WRuIr$_2$ [No. 38] by PBEsol => phonon-limited resistivity at 300 K 12.0 μΩ cm
NaAlSnS$_4$ [No. 82] by r²SCAN+SOC => formation energy -1.02 eV per atom
Sr2BaPbTe4 [P2/m] by r²SCAN => lowest optical phonon at the zone centre (negative if imaginary) 29.53 cm⁻¹, mean electronic relative permittivity 6.859, long-wavelength refractive index (mean over directions) 2.619
Cs$_2$RbGaF$_6$ [No. 12] by WC => electron effective mass 0.45 electron masses
HfSi$_2$C$_3$ [No. 156] by PBEsol (remark: doubtful: the cell is unstable against strain in DFT) => elastic constant C11 337.3 GPa, elastic constant C12 112.0 GPa, elastic constant C13 89.02 GPa, elastic constant C33 426.2 GPa, elastic constant C44 -62.61 GPa
Au3ZnGa2 [P4/mmm] by PBEsol => formation energy -0.14 eV per atom
Al2Co3RhNi2 [Fmmm] by PET-OMat-S (machine-learned potential) => bulk modulus 164 GPa
VPt$_2$S$_5$Se [No. 156] by r²SCAN+D3(BJ) => volume 19.0 Å³ per atom
ordered Al$_{0.5}$In$_{0.5}$P$_{0.75}$Sb$_{0.25}$ [No. 25] by HSE06 => density 4.149 g/cm³, mean distance to the nearest neighbour 2.473 Å, lattice constant a 4.144 Å, lattice constant b 8.238 Å, lattice constant c 5.841 Å, mean distance from In to its 4 nearest neighbours 2.604 Å
CuPN2 [I-42d], -2.4% biaxial strain in the (110) plane, other dimensions held by r²SCAN+D3(BJ) => static dielectric constant 9.8
CrB-type nickel monoboride, under uniaxial strain of -4.5% in the [010] direction by PBEsol => lowest optical phonon at the zone centre (negative if imaginary) 224.1 cm⁻¹
zinc-blende cadmium telluride [No. 216], [001]–[110] shear strain: +1.12% by r²SCAN => calculated smallest direct gap 1.136 eV; vs experimental value: unstrained CdTe (zincblende, F-43m): band gap 1.43 eV (298 K)
Rb2BiSbO4 [C2], +1.5% uniaxial strain along [100] by RS-DDH+SOC => calculated smallest direct gap 3.806 eV
K5AuSb2 [R-3m] by TPSSh => calculated band gap 1.49 eV
RuGe$_2$ [No. 12], at 20 GPa by optB88-vdW => density of states within about 0.2 eV of the Fermi level 0.187 states/eV per atom
Be4ZrTi [Immm], +0.5% biaxial strain in the (001) plane by r²SCAN (remark: without LO-TO splitting) => highest zone-center phonon 637 cm⁻¹